Computed values

With DFT (r2SCAN), we obtain for the (101) PrRh2Ge2 surface (I4/mmm, tetragonal) (top layer Rh, then Ge) a work function of 4.81 eV.
Calculations on a missing O atom in lithiowodginite (LiTa$_3$O$_8$) (crystallographic site 8f, atomic coordinates (0.15, 0.05, 0.06)) with r2SCAN with HSE06 band edges (remark: further charges may be stable) yield an emission width at 300 K (hole capture at charge +1) of 0.75 eV.
With r2SCAN with HSE06 band edges, we obtain for a Sr-on-Cu antisite defect in orthorhombic SrCu$_2$GeSe$_4$ (Ama2, orthorhombic) (growth conditions giving the lowest defect formation energy) (remark: further charges may be stable) a formation energy with Fermi level in mid gap of 1.68 eV.
With DD-RSH-CAM, we obtain for a missing Se atom in rhombohedral CaMgSe$_2$ (R$\bar{3}$m, rhombohedral) (remark: further charges may be stable) a transition level above valence band (+2/+1) of 2.07 eV, a transition level below conduction band (+2/+1) of 1.85 eV, a transition level above valence band (+1/0) of 2.71 eV and a transition level below conduction band (+1/0) of 1.22 eV.
With PBE0, we obtain for a C-on-O substitution complexed with a missing O atom in monoclinic zirconium(IV) oxide (remark: C_O–v_O(+8) is lower with its parts further apart; the host may rearrange around C_O–v_O(+8); C_O–v_O(+8) may not be converged; C_O(+6) may not be converged) a binding energy (positive if they attract) (C_O(+6) + v_O(+2) → C_O–v_O(+8)) of -2.09 eV.
Calculations on the Be–vacancy pair moving on the Zn sublattice in zinc blende ZnS (F$\bar{4}$3m, cubic) (q=-2) with DFT (r2SCAN) yield a migration barrier (in all three dimensions) of 1.66 eV and a top of the highest hop in which the guest moves of 1.66 eV.
With DFT (r2SCAN), we obtain for dilute-limit Te incorporation in orthorhombic Hf$_5$C$_4$N (Immm, orthorhombic) (remark: it replaces N) a heat of solution at saturation of 5.51 eV and a change of volume of 23.7 Å³ per solute atom.
Calculations on the (As_Bi + Bi_As) defect complex in monoclinic Bi$_2$AsS$_2$ (C2/m, monoclinic) (charge: 0) with r2SCAN+rVV10 yield an energy to exchange two nearby atoms of 0.54 eV.
With DFT (r2SCAN), we obtain for tetragonal CoIr$_4$(100) (I4/m, tetragonal) (terminated by half a layer of Co over Ir) an outer atoms move out from slab middle (Co) of -0.17 Å.
Calculations on a missing Ba atom in triclinic Ba$_4$TiN$_4$ (P$\bar{1}$, triclinic) (2i site at (0.25, 0.73, 0.46), in equilibrium with the host's decomposition products) with r2SCAN with HSE06 band edges yield a formation energy with Fermi level at valence band top (charge +1) of 2.50 eV and a formation energy with Fermi level at valence band top (charge -2) of 2.84 eV.
Calculations on O vacancy in Pb2O3 (R-3) (in equilibrium with the phases into which the crystal would decompose) with r2SCAN+rVV10 with HSE06 band edges (remark: further charges may be stable) yield a formation energy with Fermi level at valence band top (charge +2) of -0.11 eV, a formation energy with Fermi level at valence band top (charge +1) of 0.90 eV, a formation energy with Fermi level at valence band top (charge 0) of 1.69 eV, a formation energy with Fermi level at valence band top (charge -1) of 3.55 eV and a formation energy with Fermi level at valence band top (charge -2) of 5.24 eV.
With DFT (r2SCAN), we obtain for monoclinic ordered BeGeAs$_{0.5}$P$_{1.5}$(001) (C2, monoclinic) (terminated by half a layer of As over Be) a surface energy of 1.19 J/m².